Simulation summary

H-adsorbed Co(0001) (θ = 14.3 H/nm², initially adsorbate-free surface), 0.63 nm² cell | r²SCAN+rVV10 (remark: from a provisional projection) | mean H-Co ICOHP (added H bonded to 3 Co, in an hcp hollow): -1.39 eV | mean H-Co bond order ICOBI (added H bonded to 3 Co, in an hcp hollow): 0.19